Relaxed structures from a DFT study of SiBr adsorbed on Sc/Si-terminated ScSi(010) (axes c < a < b)

They can include metastable forms and reference structures, such as a clean host or a free molecule. Learned potentials proposed many of the starting structures, and made any amorphous part.

A slab (BrSc32Si33), relaxed in rev-vdW-DF2 with the first 32 atoms held:
66
Lattice="10.8048 0 0 -0.896 10.7675 0 0 0 22.5" pbc="T T F"
Sc 0.619 0.673 6
Sc 6.022 0.673 6
Sc 3.096 3.365 6
Sc 8.499 3.365 6
Sc 0.171 6.057 6
Sc 5.574 6.057 6
Sc 2.648 8.749 6
Sc 8.051 8.749 6
Si 3.321 0.673 6.562
Si 8.723 0.673 6.562
Si 0.395 3.365 6.562
Si 5.798 3.365 6.562
Si 2.873 6.057 6.562
Si 8.275 6.057 6.562
Si -0.053 8.749 6.562
Si 5.35 8.749 6.562
Si 4.559 2.019 8.182
Si 9.961 2.019 8.182
Si 1.634 4.711 8.182
Si 7.036 4.711 8.182
Si 4.111 7.403 8.182
Si 9.514 7.403 8.182
Si 1.186 10.095 8.182
Si 6.588 10.095 8.182
Sc 1.858 2.019 8.744
Sc 7.26 2.019 8.744
Sc 4.335 4.711 8.744
Sc 9.738 4.711 8.744
Sc 1.41 7.403 8.744
Sc 6.812 7.403 8.744
Sc 3.887 10.095 8.744
Sc 9.289 10.095 8.744
Sc 4.554 2.024 10.938
Sc 9.963 1.993 10.94
Sc 1.637 4.708 10.921
Sc 7.019 4.713 10.944
Sc 4.137 7.404 10.94
Sc 9.508 7.407 10.941
Sc 1.182 10.111 10.944
Sc 6.589 10.094 10.929
Si 1.851 2.021 11.519
Si 7.261 2.025 11.493
Si 4.332 4.717 11.519
Si 9.71 4.67 11.472
Si 1.448 7.433 11.472
Si 6.821 7.394 11.508
Si 3.881 10.093 11.493
Si 9.299 10.087 11.508
Si 0.172 6.056 12.916
Si 8.023 8.774 13.095
Si 0.619 0.642 13.182
Si 6.015 0.679 13.152
Si 3.094 3.367 13.163
Si 8.477 3.363 13.157
Si 5.604 6.06 13.182
Si 2.649 8.771 13.157
Sc 3.321 0.677 13.588
Sc 8.71 0.67 13.583
Sc 5.794 3.364 13.588
Sc 5.351 8.762 13.583
Sc 0.373 3.394 13.653
Sc 2.842 6.077 13.653
Sc 8.376 6.098 13.735
Sc -0.085 8.645 13.735
Si 0.615 5.648 15.154
Br 9.4 7.508 15.959

A slab (BrSc32Si33), relaxed in rev-vdW-DF2 with the first 32 atoms held:
66
Lattice="10.8048 0 0 -0.896 10.7675 0 0 0 22.5" pbc="T T F"
Sc 0.619 0.673 6
Sc 6.022 0.673 6
Sc 3.096 3.365 6
Sc 8.499 3.365 6
Sc 0.171 6.057 6
Sc 5.574 6.057 6
Sc 2.648 8.749 6
Sc 8.051 8.749 6
Si 3.321 0.673 6.562
Si 8.723 0.673 6.562
Si 0.395 3.365 6.562
Si 5.798 3.365 6.562
Si 2.873 6.057 6.562
Si 8.275 6.057 6.562
Si -0.053 8.749 6.562
Si 5.35 8.749 6.562
Si 4.559 2.019 8.182
Si 9.961 2.019 8.182
Si 1.634 4.711 8.182
Si 7.036 4.711 8.182
Si 4.111 7.403 8.182
Si 9.514 7.403 8.182
Si 1.186 10.095 8.182
Si 6.588 10.095 8.182
Sc 1.858 2.019 8.744
Sc 7.26 2.019 8.744
Sc 4.335 4.711 8.744
Sc 9.738 4.711 8.744
Sc 1.41 7.403 8.744
Sc 6.812 7.403 8.744
Sc 3.887 10.095 8.744
Sc 9.289 10.095 8.744
Sc 9.953 2.065 10.931
Sc 1.618 4.723 10.945
Sc 7.037 4.681 10.941
Sc 4.088 7.39 10.925
Sc 9.536 7.404 10.925
Sc 6.579 10.107 10.912
Sc 4.561 1.996 10.959
Sc 1.217 10.097 10.952
Si 6.786 7.369 11.45
Si 9.323 10.145 11.432
Si 1.858 2.026 11.492
Si 7.264 2.009 11.548
Si 4.331 4.695 11.499
Si 1.406 7.411 11.524
Si 3.902 10.076 11.536
Si 9.722 4.737 11.555
Si 8.082 8.754 12.841
Si 0.58 0.719 13.064
Si 5.574 6.041 13.137
Si 2.691 8.707 13.115
Si 6.006 0.655 13.183
Si 3.089 3.339 13.171
Si 8.488 3.375 13.208
Si 0.169 6.108 13.195
Sc 0.39 3.381 13.601
Sc 5.784 3.359 13.61
Sc 2.885 6.042 13.596
Sc 8.719 0.55 13.692
Sc 8.266 6.205 13.708
Sc 5.499 8.735 13.695
Sc 3.236 0.593 13.756
Sc -0.106 8.858 13.854
Si 8.034 8.761 15.118
Br 1.292 10.239 15.955

A slab (BrSc32Si33), relaxed in rev-vdW-DF2 with the first 32 atoms held:
66
Lattice="10.8048 0 0 -0.896 10.7675 0 0 0 22.5" pbc="T T F"
Sc 0.619 0.673 6
Sc 6.022 0.673 6
Sc 3.096 3.365 6
Sc 8.499 3.365 6
Sc 0.171 6.057 6
Sc 5.574 6.057 6
Sc 2.648 8.749 6
Sc 8.051 8.749 6
Si 3.321 0.673 6.562
Si 8.723 0.673 6.562
Si 0.395 3.365 6.562
Si 5.798 3.365 6.562
Si 2.873 6.057 6.562
Si 8.275 6.057 6.562
Si -0.053 8.749 6.562
Si 5.35 8.749 6.562
Si 4.559 2.019 8.182
Si 9.961 2.019 8.182
Si 1.634 4.711 8.182
Si 7.036 4.711 8.182
Si 4.111 7.403 8.182
Si 9.514 7.403 8.182
Si 1.186 10.095 8.182
Si 6.588 10.095 8.182
Sc 1.858 2.019 8.744
Sc 7.26 2.019 8.744
Sc 4.335 4.711 8.744
Sc 9.738 4.711 8.744
Sc 1.41 7.403 8.744
Sc 6.812 7.403 8.744
Sc 3.887 10.095 8.744
Sc 9.289 10.095 8.744
Sc 4.563 2.003 10.944
Sc 9.961 2.019 10.928
Sc 1.608 4.71 10.94
Sc 7.041 4.706 10.941
Sc 4.107 7.407 10.921
Sc 9.53 7.401 10.944
Sc 1.191 10.089 10.938
Sc 6.587 10.12 10.94
Si 1.865 2.02 11.493
Si 7.252 2.026 11.507
Si 4.298 4.682 11.474
Si 9.729 4.719 11.508
Si 1.412 7.396 11.519
Si 6.838 7.443 11.474
Si 3.894 10.093 11.52
Si 9.289 10.088 11.494
Si 5.572 6.059 12.92
Si 8.529 3.337 13.094
Si 0.626 0.667 13.152
Si 6.023 0.705 13.182
Si 3.097 3.343 13.157
Si 0.139 6.053 13.182
Si 2.65 8.747 13.16
Si 8.073 8.75 13.157
Sc 3.321 0.669 13.589
Sc 8.736 0.675 13.584
Sc 0.395 3.351 13.584
Sc -0.049 8.749 13.589
Sc 5.834 3.47 13.739
Sc 2.904 6.038 13.654
Sc 8.174 6.012 13.739
Sc 5.37 8.72 13.654
Si 5.126 6.468 15.156
Br 7.175 4.583 15.959
